Formula, Space group, Method, Remark, Excess enthalpy over a mechanical mixture of Cm In2Ga2AlSb5 and Cm In2Ga2AlAs5 [meV atom⁻¹]
In2Ga2AlSb3As2, Cm, B3LYP, doubtful: it includes the strain energy of another functional's geometry, 16.88